{"formula": "HfZr3S6Se2", "sg": "R-3m, #166", "xc": "PBEsol", "lowest ω_opt(Γ) (< 0 if imaginary) [cm^-1]": 56.40}